At the r2SCAN level, trigonal RbKPdC2 in P3m1, no. 156 shows a calculated smallest direct gap of 1.676 eV.
At the PBE0 level, orthorhombic AcBr2I in Cmcm, no. 63 (+1% uniaxial strain along [010]) shows a calculated smallest direct gap of 4.661 eV.
At the WC level, rhombohedral ordered Cd0.75Mg0.25S0.75Te0.25 in R3m, no. 160 shows a calculated smallest direct gap of 0.956 eV.
According to DD-PBE0, AlNbO4 in Cmmm (-1.5% uniaxial strain along [100]) has a calculated smallest direct gap of 3.374 eV.
According to PBEsol, Ca2ZnO3 in Immm has a calculated smallest direct gap of 1.172 eV.
According to optB86b-vdW, MgPb3S3Se in R3m has a calculated smallest direct gap of 0.648 eV.
According to HSE06, rocksalt cadmium oxide (-0.8% biaxial strain in the (001) plane) has a calculated smallest direct gap of 2.276 eV, an energy relative to the unstrained cell of 1.101 meV/atom and a mean in-plane stress, positive in tension of -1.720 GPa. When unstrained CdO (rocksalt, Fm-3m) is measured, the smallest direct gap is 2.3 eV (optical band gap).
At the HSE06+D3(BJ) level, rhombohedral Cu2SiCl6 in R3, no. 146 shows a calculated smallest direct gap of 3.435 eV and a hole mass (harmonic mean over directions) of 2.931 m_e.
At the PBEsol0 level, GaAlAsSb in R3m (+3% shear strain between [11-20] and [0001]) shows a calculated smallest direct gap of 1.095 eV, an energy relative to the unstrained cell of 2.481 meV/atom and a shear stress of 1.047 GPa.
At the HSE06 level, monoclinic SrZrPb2O7 in C2, no. 5 shows a calculated smallest direct gap of 2.111 eV.
According to HSE06, monoclinic Ba2PbSnSe3S in Pm, no. 6 (on the lattice of Ba2CaSnSe3S) has a calculated smallest direct gap of 1.882 eV.
According to B1WC, trigonal YHgO6I in P312, no. 149 (on the lattice of AcHgO6I) has a calculated smallest direct gap of 2.513 eV.
According to HSE06, orthorhombic ordered CaS0.2Se0.8 in Immm, no. 71 has a calculated smallest direct gap of 3.344 eV.
According to HSEsol, cubic CsK2As in Fm-3m, no. 225 has a calculated smallest direct gap of 1.447 eV.
According to HSE06, trigonal ordered Mg0.5Cd0.5S0.5Te0.5 in P3m1, no. 156 (+0.5% uniaxial strain along [0001]) has a calculated smallest direct gap of 1.533 eV, an energy relative to the unstrained cell of 0.135 meV/atom and a uniaxial stress, positive in tension of 0.298 GPa.
According to rSCAN, trigonal Al2BPAs2 in P3m1, no. 156 (+1% biaxial strain in the (0001) plane, other dimensions held) has a calculated smallest direct gap of 0.551 eV.
According to HSE06, rocksalt strontium oxide in Fm-3m, no. 225 (+2.4% shear strain between [001] and [110]) has a calculated smallest direct gap of 4.838 eV. In the lab, unstrained SrO (NaCl type, Fm-3m) shows a smallest direct gap of 5.79 eV (single crystal, 2 K, direct gap at X point).
At the HISS+SOC level, tetragonal AgCuTl2Te4 in I-4, no. 82 (on the lattice of AgCuIn2Te4) (remark: doubtful: the gap is so narrow that the bands may be crossed or inverted) shows a calculated smallest direct gap of 0.087 eV.
At the HSE06 level, Cd5MgS4Te2 in P3m1 shows a calculated smallest direct gap of 0.775 eV.
According to TM, tetragonal Ca3ZnN2O in P4/mmm, no. 123 has a calculated smallest direct gap of 1.137 eV.
According to HSE06, GaAl2P2As in P3m1 (+1.5% biaxial strain in the (0001) plane) has a calculated smallest direct gap of 2.261 eV.
According to r2SCAN, monoclinic HgPbS2 in Cm, no. 8 has a calculated smallest direct gap of 1.484 eV.
According to GW (G0W0@HSE06), half-Heusler ZrNiGe in F-43m (+3% biaxial strain in the (001) plane) has a calculated smallest direct gap of 1.810 eV.
According to GW (G0W0@r2SCAN), orthorhombic GaAl2As3 in C2221, no. 20 (on the lattice of GaAl2P3) has a calculated smallest direct gap of 1.880 eV.
At the HISS level, CuCd2InS4 in I-42m shows a calculated smallest direct gap of 2.109 eV, a hole mass (harmonic mean over directions) of 0.588 m_e, a shear modulus (Hill average) of 23.54 GPa, a Young's modulus (Hill average) of 63.20 GPa, an elastic constant C11 of 82.85 GPa and an elastic constant C12 of 56.74 GPa.
At the BEEF-vdW level, Sn3TeSe8 in R-3m shows a calculated smallest direct gap of 0.772 eV.
According to revM06, monoclinic Na2TlInI4 in P2/m, no. 10 has a calculated smallest direct gap of 4.520 eV.
At the TASK level, trigonal GaAl2P3 in P3m1, no. 156 (-1.6% uniaxial strain along [0001]) shows a calculated smallest direct gap of 2.997 eV.
At the TASK level, tetragonal BeHg2Zn2Se5 in I-4m2, no. 119 (-1.2% uniaxial strain along [100]) shows a calculated smallest direct gap of 1.436 eV.
According to r2SCAN+rVV10, monoclinic Sr2PbSnO6 in P21/c, no. 14 has a calculated smallest direct gap of 1.724 eV.
At the r2SCANh+SOC level, orthorhombic Al2Te5 in Cmc21, no. 36 shows a calculated smallest direct gap of 1.708 eV.
According to HSE06, rhombohedral Li2LuO6I in R-3, no. 148 (at 8 GPa) has a calculated smallest direct gap of 5.551 eV.